trigonal VWS3Se (P3m1, trigonal)
functional: optB86b-vdW
remark: doubtful: it includes the strain energy of another functional's geometry
formation energy from the elements: -0.91 eV/atom

hexagonal LiBa2AgP2 (P-6m2, hexagonal)
functional: r2SCAN
formation energy from the elements: -0.98 eV/atom

tetragonal Ta5Pd2 (I4/mmm, tetragonal)
functional: PET-MAD-S 1.6 (machine-learned potential)
formation energy from the elements: -0.20 eV/atom

orthorhombic Sc4SbS3 (Pmm2, orthorhombic)
functional: PBEsol
formation energy from the elements: -1.65 eV/atom

rhombohedral LiSbSe2 (R-3m, rhombohedral)
functional: PBEsol
formation energy from the elements: -0.65 eV/atom

monoclinic TiMo3SSe7 (Pm, monoclinic)
functional: PET-OMAD-S (machine-learned potential)
remark: doubtful: it includes the strain energy of another functional's geometry
formation energy from the elements: -0.80 eV/atom

cubic YW4Cu3O12 (Im-3, cubic)
functional: optB88-vdW
remark: doubtful: it includes the strain energy of another functional's geometry
formation energy from the elements: -1.93 eV/atom

tetragonal LiScPdGe (P4_222, tetragonal)
functional: PBEsol
formation energy from the elements: -0.50 eV/atom

orthorhombic ScAgSnS4 (Imma, orthorhombic)
functional: HSE06
formation energy from the elements: -1.02 eV/atom

monoclinic Sr4Ni3PtIn4 (Pm, monoclinic)
functional: r2SCAN
formation energy from the elements: -0.42 eV/atom

monoclinic RuZr5N5 (C2/m, monoclinic)
functional: PET-OMAD-S (machine-learned potential)
formation energy from the elements: -1.35 eV/atom

monoclinic Zn8SeS3Te4 (C2, monoclinic)
functional: r2SCAN-L
remark: doubtful: it includes the strain energy of another functional's geometry
formation energy from the elements: -0.69 eV/atom

cubic ScAgZnAl (F-43m, cubic)
functional: r2SCAN+rVV10
formation energy from the elements: -0.35 eV/atom

monoclinic MnFeCo2Ni6 (P2_1/m, monoclinic)
functional: SevenNet-l3i5 (machine-learned potential)
formation energy from the elements: -0.04 eV/atom

orthorhombic CrBrI2 (Ama2, orthorhombic)
functional: r2SCAN
remark: not the ground state; doubtful: it includes the strain energy of another functional's geometry
formation energy from the elements: -0.92 eV/atom

tetragonal HfZrTi2Pd4Cu4Zn4 (I-42m, tetragonal)
functional: PET-OMat-S (machine-learned potential)
formation energy from the elements: -0.38 eV/atom